Crystal; Symmetry; System; Theory; Isotropic ¹⁷O hyperfine constant A_iso [MHz]; Axial component of the ¹⁷O hyperfine tensor, (A∥ − A_iso)/2 [MHz]; Oxygen-17 quadrupole coupling constant (QCC) [MHz]; Voronoi spin population of the atom [electrons]
monoclinic HfO2; P21/c; C on O's site next to interstitial Li, charge 0, spin 1/2, on the O site with 4 Hf at a mean 2.20 Å, about C1 symmetry, nucleus: O with 4 Hf at 2.15 to 2.22 Å, 2.71 Å from the atom with the most spin; DD-PBE0 on HSE06 geometries; -6.33; -3.67; -0.69; 0.021